First-principles data

| formula | symmetry | case | theory | remark | result |
|---|---|---|---|---|---|
| trigonal Co2N | P-31m, trigonal | - | r2SCAN | - | DOS at the Fermi level 0.90 per eV per atom |
| tetragonal MgRh5Al4 | P4/mmm, tetragonal | - | r2SCAN | metallic, and in good metals electrons carry most of the heat | bulk-to-shear modulus ratio 1.68; v_l 6.54 km/s; transverse speed of sound 3.77 km/s; mean sound speed 4.18 km/s; Θ_D 523 K; theoretical minimum κ_L 1.4 W m-1 K-1 |
| monoclinic Na2Sn(CO3)(SO4) | P21/m, monoclinic | 119Sn Mössbauer spectrum | r2SCAN | - | Sn isomer shift δ (vs. CaSnO3 or SnO2) 3.76 mm/s; quadrupole splitting (QS) at the Sn site 1.89 mm/s; electric field gradient (EFG) V_zz at tin nuclei -22.5 ×10²¹ V/m²; η_Q(Sn) 0.25 |
| tetragonal Sr4Zr3O10 | I4/mmm, tetragonal | - | r2SCAN | - | m_e* (DOS) 0.95 m_0; N_C (300 K) 2.3e+19 per cm³; ΔE to next CB 0.05 eV; m_h 2.4 m_0; density of states effective mass of holes 3.4 m_0; hole effective density of states (Nv) at 300 K 1.6e+20 per cm³ |
| Sr3Ir4Ge4 | Immm | - | r2SCAN | - | orbital-resolved DOS at E_F for Sr 4d (eV⁻¹ per Sr atom) 0.26; orbital-resolved DOS at E_F for Ir 5d (eV⁻¹ per Ir atom) 0.42; orbital-resolved DOS at E_F for Ge 4s (eV⁻¹ per Ge atom) 0.031; orbital-resolved DOS at E_F for Ge 4p (eV⁻¹ per Ge atom) 0.38 |
| triclinic C14H6N2O4 | P-1, triclinic | - | r2SCAN+rVV10 shifted to the HSE06 gap | - | refractive index (589 nm, 44° from c) 1.56; n (λ = 589 nm, E at 43° to b) 2.47; refractive index at 589 nm for light polarized at 45° to a 2.67 |
| hexagonal Sc3Hf3FeBi2 | P-62m, hexagonal | - | r2SCAN | - | local magnetic moment on Sc 0.15 μ_B; local magnetic moment on Fe 2.24 μ_B |
| cubic Hg3S2F2 | I213, cubic | - | r2SCAN | - | bulk-to-shear modulus ratio 3.83; v_l 2.50 km/s; transverse speed of sound 1.10 km/s; mean sound speed 1.24 km/s; Θ_D 137 K; theoretical minimum κ_L 0.36 W m-1 K-1 |
| cubic Ta3CrAl2C | Fd-3m, cubic | - | r2SCAN | - | bare plasma frequency ω_pl 2.25 eV; RMS Fermi velocity 3.04 ×10⁵ m/s; resistivity–mean free path product (ρλ) 32.0 ×10⁻¹⁶ Ω m²; transport spin polarisation -18 % |
| Mn4Al13Si4 | F-43m | - | r2SCAN | - | DOS at the Fermi level 0.24 per eV per atom |
| YAg6Ga2 | P4/mmm | - | r2SCAN | - | mean net atomic charge of Y from Bader analysis 1.70 e; mean net atomic charge of Ag from Bader analysis -0.16 e; mean net atomic charge of Ga from Bader analysis -0.35 e |
| monoclinic Bi3Te4O10Cl5 | C2/m, monoclinic | - | r2SCAN+rVV10 shifted to the HSE06 gap | - | refractive index (589 nm, 45° from c) 2.22; refractive index at 589 nm for light polarized at 37° to a 2.38; b-axis refractive index at 589 nm 2.38 |